Sc$_3$MgAg$_2$ (P4/mmm) by DFT-r2SCAN → reflectance at a wavelength of 450 nm 41 %, reflectance at a wavelength of 550 nm 46 %, reflectance at a wavelength of 633 nm 52 %, reflectance at a wavelength of 650 nm 53 %
Mg$_5$Ni$_6$Si (Immm) by DFT-r2SCAN → reflectance at a wavelength of 450 nm 46 %, reflectance at a wavelength of 550 nm 48 %, reflectance at a wavelength of 633 nm 55 %, reflectance at a wavelength of 650 nm 56 %
Ti$_3$Ir (Immm) by DFT-r2SCAN → reflectance at a wavelength of 450 nm 52 %, reflectance at a wavelength of 550 nm 59 %, reflectance at a wavelength of 633 nm 61 %, reflectance at a wavelength of 650 nm 61 %
Sc$_3$PdAuIn$_3$ (P$\bar{6}$) by DFT-r2SCAN → reflectance at a wavelength of 450 nm 47 %, reflectance at a wavelength of 550 nm 54 %, reflectance at a wavelength of 633 nm 57 %, reflectance at a wavelength of 650 nm 58 %
La2Pt4Ga3Ge (P-4m2) by DFT-r2SCAN → reflectance at a wavelength of 450 nm 47 %, reflectance at a wavelength of 550 nm 48 %, reflectance at a wavelength of 633 nm 58 %, reflectance at a wavelength of 650 nm 60 %
LaMgAu4Al2 (R-3m, no. 166) by DFT-r2SCAN → reflectance at a wavelength of 450 nm 54 %, reflectance at a wavelength of 550 nm 61 %, reflectance at a wavelength of 633 nm 66 %, reflectance at a wavelength of 650 nm 67 %
SnBi (Fmmm) by r2SCAN+rVV10 → reflectance at a wavelength of 450 nm 74 %, reflectance at a wavelength of 550 nm 73 %, reflectance at a wavelength of 633 nm 80 %, reflectance at a wavelength of 650 nm 81 %
Y$_8$Ge$_3$AsTe$_3$ (R$\bar{3}$m) by r2SCAN+rVV10 → reflectance at a wavelength of 450 nm 34 %, reflectance at a wavelength of 550 nm 35 %, reflectance at a wavelength of 633 nm 39 %, reflectance at a wavelength of 650 nm 39 %
UNH (R$\bar{3}$m) by DFT-r2SCAN → reflectance at a wavelength of 450 nm 21 %, reflectance at a wavelength of 550 nm 18 %, reflectance at a wavelength of 633 nm 19 %, reflectance at a wavelength of 650 nm 18 %
Ta$_5$Ga$_3$ (I4/mcm) by DFT-r2SCAN → reflectance at a wavelength of 450 nm 51 %, reflectance at a wavelength of 550 nm 49 %, reflectance at a wavelength of 633 nm 52 %, reflectance at a wavelength of 650 nm 52 %
SmNi2Ge2 (I4/mmm, no. 139) by DFT-r2SCAN → reflectance at a wavelength of 450 nm 40 %, reflectance at a wavelength of 550 nm 37 %, reflectance at a wavelength of 633 nm 38 %, reflectance at a wavelength of 650 nm 41 %
FeNiAu (Imm2) by DFT-r2SCAN → reflectance at a wavelength of 450 nm 58 %, reflectance at a wavelength of 550 nm 65 %, reflectance at a wavelength of 633 nm 65 %, reflectance at a wavelength of 650 nm 66 %
Sc$_5$Ga$_3$ (P6$_3$/mcm) by DFT-r2SCAN → reflectance at a wavelength of 450 nm 39 %, reflectance at a wavelength of 550 nm 49 %, reflectance at a wavelength of 633 nm 59 %, reflectance at a wavelength of 650 nm 59 %
RhCu$_5$Zn$_2$ (Pbam) by DFT-r2SCAN → reflectance at a wavelength of 450 nm 62 %, reflectance at a wavelength of 550 nm 65 %, reflectance at a wavelength of 633 nm 63 %, reflectance at a wavelength of 650 nm 63 %
PTeO$_5$ (Pnma) by DFT-r2SCAN → reflectance at a wavelength of 450 nm 8 %, reflectance at a wavelength of 550 nm 15 %, reflectance at a wavelength of 633 nm 33 %, reflectance at a wavelength of 650 nm 33 %
FeNi4Pt (Cmmm) by DFT-r2SCAN → reflectance at a wavelength of 450 nm 65 %, reflectance at a wavelength of 550 nm 67 %, reflectance at a wavelength of 633 nm 67 %, reflectance at a wavelength of 650 nm 67 %
La2CoZnSb (P4/mmm) by r2SCAN+rVV10 → reflectance at a wavelength of 450 nm 48 %, reflectance at a wavelength of 550 nm 45 %, reflectance at a wavelength of 633 nm 48 %, reflectance at a wavelength of 650 nm 48 %
BaNiSbH2 (P63/mmc) by DFT-r2SCAN → reflectance at a wavelength of 450 nm 34 %, reflectance at a wavelength of 550 nm 35 %, reflectance at a wavelength of 633 nm 36 %, reflectance at a wavelength of 650 nm 37 %
Y2MgNi2 (Immm) by DFT-r2SCAN → reflectance at a wavelength of 450 nm 50 %, reflectance at a wavelength of 550 nm 56 %, reflectance at a wavelength of 633 nm 56 %, reflectance at a wavelength of 650 nm 56 %
NiCu$_2$Au (I4/mmm) by DFT-r2SCAN → reflectance at a wavelength of 450 nm 58 %, reflectance at a wavelength of 550 nm 64 %, reflectance at a wavelength of 633 nm 65 %, reflectance at a wavelength of 650 nm 65 %
Rh$_2$HfGe (I4/mmm) by DFT-r2SCAN → reflectance at a wavelength of 450 nm 54 %, reflectance at a wavelength of 550 nm 54 %, reflectance at a wavelength of 633 nm 55 %, reflectance at a wavelength of 650 nm 55 %
Sc$_4$Pt$_3$ (R$\bar{3}$) by DFT-r2SCAN → reflectance at a wavelength of 450 nm 37 %, reflectance at a wavelength of 550 nm 45 %, reflectance at a wavelength of 633 nm 57 %, reflectance at a wavelength of 650 nm 58 %
Hf4Ni2S (C2/m) by DFT-r2SCAN → reflectance at a wavelength of 450 nm 45 %, reflectance at a wavelength of 550 nm 49 %, reflectance at a wavelength of 633 nm 54 %, reflectance at a wavelength of 650 nm 55 %
Hf$_2$TiZn$_5$ (I4/mmm) by DFT-r2SCAN → reflectance at a wavelength of 450 nm 51 %, reflectance at a wavelength of 550 nm 52 %, reflectance at a wavelength of 633 nm 58 %, reflectance at a wavelength of 650 nm 58 %
Y$_3$Ag$_4$In$_2$ (C2/m) by DFT-r2SCAN → reflectance at a wavelength of 450 nm 38 %, reflectance at a wavelength of 550 nm 52 %, reflectance at a wavelength of 633 nm 59 %, reflectance at a wavelength of 650 nm 60 %
MgPt$_3$Zn$_2$ (Cmmm) by DFT-r2SCAN → reflectance at a wavelength of 450 nm 53 %, reflectance at a wavelength of 550 nm 57 %, reflectance at a wavelength of 633 nm 60 %, reflectance at a wavelength of 650 nm 60 %
Ti$_6$IrGa (Pm$\bar{3}$) by DFT-r2SCAN → reflectance at a wavelength of 450 nm 52 %, reflectance at a wavelength of 550 nm 59 %, reflectance at a wavelength of 633 nm 61 %, reflectance at a wavelength of 650 nm 61 %
BaCu$_3$Rh$_4$O$_{12}$ (Im$\bar{3}$) by r2SCAN+U → reflectance at a wavelength of 450 nm 36 %, reflectance at a wavelength of 550 nm 36 %, reflectance at a wavelength of 633 nm 33 %, reflectance at a wavelength of 650 nm 33 %
Y$_2$NiRuAl (Imm2) by DFT-r2SCAN → reflectance at a wavelength of 450 nm 55 %, reflectance at a wavelength of 550 nm 53 %, reflectance at a wavelength of 633 nm 51 %, reflectance at a wavelength of 650 nm 51 %
Sr2Pd4Sn3Si (P-4m2) by DFT-r2SCAN → reflectance at a wavelength of 450 nm 50 %, reflectance at a wavelength of 550 nm 66 %, reflectance at a wavelength of 633 nm 72 %, reflectance at a wavelength of 650 nm 73 %
Hf3Ag2In3 (Immm) by DFT-r2SCAN → reflectance at a wavelength of 450 nm 52 %, reflectance at a wavelength of 550 nm 53 %, reflectance at a wavelength of 633 nm 55 %, reflectance at a wavelength of 650 nm 55 %
Y$_3$IrPd$_2$Sn$_3$ (P$\bar{6}$2m) by DFT-r2SCAN → reflectance at a wavelength of 450 nm 42 %, reflectance at a wavelength of 550 nm 47 %, reflectance at a wavelength of 633 nm 46 %, reflectance at a wavelength of 650 nm 45 %